According to r2SCAN+rVV10, the band of the symmetric Ga-C stretch of CH3 bonded to Ga (mixed with the Ga-O stretch of O bonded to Ga and Si; motion of the slab's own bonds; 2 modes per cell) at the reacting site after the step O-SiMe3* + GaMe3 → O-GaMe2* + SiMe4 (earlier: SiMe3(NMe2) binds at O-H and loses NMe2 as HNMe2) on hydroxylated α-cristobalite SiO₂(101) (single silanols, 4.9 OH/nm²) (cell area 1.6 nm²) (remark: not checked against measurements; the product may have lower forms; less sure, as it couples to atoms that were held) has a surface-normal component of the infrared intensity per cell of 9.0 km/mol.

According to rev-vdW-DF2, the band of the Si-N stretch of NH2 bonded to Si (mixed with the motion of the slab's own bonds; 6 modes per cell) at the reacting site before the step N-H* + HfBr4 → N-HfBr3* + HBr on (0001) surface of β-Si₃N₄ bearing 6.0 NH₂ and 6.0 NH per square nanometer (cell area 1.5 nm²) (remark: not checked against measurements) has a surface-normal component of the infrared intensity per cell of 120 km/mol.

According to DFT-PBEsol, the band of the antisymmetric Pt-C stretch of CH3 bonded to Pt (2 modes per cell) at the reacting site after the step Pt(MeCp)Me3 → C9H15Pt* + H* (Pt(MeCp)Me3 dissociates at a C-H bond of the ring's methyl) on bare (111)-oriented Ir (cell area 1.0 nm²) (remark: not checked against measurements; the product may have lower forms) has a surface-normal component of the infrared intensity per cell of 1.8 km/mol.

At the rev-vdW-DF2 level, the band of the O-H stretch of OH bonded to Ga and In (one mode per cell) at the reacting site after the step O-H* + O-SiH2(NHtBu)* → (O)2SiH2* + tBuNH2 (earlier: SiH2(NHtBu)2 binds at O-H and loses NHtBu as tBuNH2) on a-InGaZnO₄ surface at a coverage of 6.9 OH/nm² (cell area 1.2 nm²) (remark: not checked against measurements; one small patch, and a learned potential made the glass; the product may have lower forms) shows a surface-normal component of the infrared intensity per cell of 4.1 km/mol.

At the r2SCAN+rVV10 level, the band of the Si-H stretch of SiH bonded to Cl and two Rh (one mode per cell) at the reacting site before the step SiH2Cl* → SiH2* + Cl* (earlier: SiH2Cl2 dissociates at its bond to Cl) on bare (111)-oriented Rh (cell area 1.0 nm²) (remark: not checked against measurements) shows a surface-normal component of the infrared intensity per cell of 23 km/mol.

According to DFT-PBEsol, the band of the symmetric N-C stretch of CH3 bonded to N (one mode per cell) at the reacting site after the step Ge-H* + SiMe3(NMe2) → Ge-NMe2* + SiHMe3 on H/Ge(100)-(2×1) at 1 ML coverage (one H on each dimerized Ge) (cell area 1.3 nm²) (remark: not checked against measurements; the product may have lower forms; rough, from few k-points) has an integrated IR absorption intensity per cell, summed over both in-plane polarisations of 92 km/mol.

At the r2SCAN+rVV10 level, the band of the antisymmetric C-H stretch of CH3 bonded to C (4 modes per cell) at the reacting site after the step Ru(dmbd)(CO)3 → Ru(dmbd)(CO)2* + CO* (dmbd = 2,3-dimethylbutadiene) on bare (110)-oriented Mo (cell area 1.1 nm²) (remark: not checked against measurements; the product may have lower forms) shows a surface-normal component of the infrared intensity per cell of 11 km/mol.

At the rev-vdW-DF2 level, the band of the antisymmetric stretch of H bonded to Ge and Si (one mode per cell) at the reacting site after the step Ge2H6(g) → Ge2H5* + H* (at neighbouring atoms of two dimers in one row (bare Si and bare Ge)) on bare Si(001)-2×1 (cell area 2.4 nm²) (remark: not checked against measurements; the product may have lower forms) shows a surface-normal component of the infrared intensity per cell of 180 km/mol.